Computed values

According to r²SCAN+rVV10, one H2 molecule on free-standing monolayer 1H-MoSe2 with a vacancy of one Mo and three of its Se neighbours (cut from the upper face) (in its physisorption well on the upper side) (remark: the defect has reconstructed, with an atom moved to another site; the molecule can also react with the sheet) has a height of its centre of mass above the sheet's mid-plane of 3.36 Å, an in-plane radial distance r of the center of mass from the defect center of 1.96 Å, an acute angle between the molecular axis and the normal to the sheet of 23 deg, a charge carried by the molecule according to Bader partitioning of -0.01 e, a nearest H–Mo distance (H in the molecule, Mo in the sheet) of 3.72 Å and a nearest H–Se distance (H in the molecule, Se in the sheet) of 3.44 Å.
At the HSE06 hybrid DFT level, interstitial H near the Si$_4$O$_5$N$_2$/Si(001) interface (0.0 Å into the amorphous Si4O5N2 from interface 1, bonded to 1 Si at charge +1, bonded to 1 Si at charge -1) (remark: one site in one model; includes a wider rearrangement of the stack; its rebonding leaves an atom further out short of a bond; this method missed its lab check; includes rebonding) shows a vertical transition level relative to the Si valence band maximum, q = 0 → +1 of -0.03 eV, a relaxation energy after the vertical transition from charge 0 to +1 of 0.45 eV and a total mass-weighted displacement, +1/0 of 4.8 amu^½ Å.